Simulation summary

r2SCAN, from the elastic constants predicts that BePdS2 (P42/mmc) has a polycrystalline longitudinal sound velocity of 5.78 km s⁻¹, a polycrystalline transverse sound velocity of 2.79 km s⁻¹ and a θ_D from the elastic constants C_ij of 361 K.
r2SCAN+rVV10 gives YHfSb (P4/nmm, tetragonal) a formation energy per atom of -0.87 eV per atom.
derived from perturbation theory for the dielectric response (r2SCAN) gives BiSeCl (Pnma) a highest principal index of refraction of 3.17 and a mean Born effective charge Z* of bismuth of 4.08 e.
r2SCAN+rVV10 predicts that potassium magnesium chloride (P4/mbm, tetragonal) has a ρ_calc of 2.38 g/cm³, a signed distance to the hull of all other phases (positive above) of 14 meV per atom and an E_coh of 3.61 eV per atom. Measurements on KMgCl3 (phase not stated) find a density of 2.2 g/cm³.
r2SCAN+U predicts that Co2TeO6 (P-31m) has a mean atomic volume of 9.3 A^3/atom.
DFT-r2SCAN gives K3PtH6 (P-3m1) a formation energy per atom of -0.38 eV per atom.
DFT-r2SCAN predicts that Mg4RhPd3 (Im-3m, cubic) has a phonon-limited resistivity at 300 K along the most conductive direction (r2SCAN) of 5.01 μΩ·cm, a maximum-to-minimum directional resistivity ratio from the r²SCAN functional of 1, a r2SCAN electron-phonon resistivity at 77 K in the Ziman approximation of 0.77 μΩ·cm, a temperature coefficient of the phonon-limited resistivity at 300 K in r2SCAN of 0.37 % per K, a Drude relaxation time at 300 K (r2SCAN) of 39.1 fs and an intraband plasma energy at the r2SCAN level of 5.00 eV.
DFT-r2SCAN predicts that LuMgNiAl3 (Cmcm, orthorhombic) has a net magnetization of 0.00 μB per atom.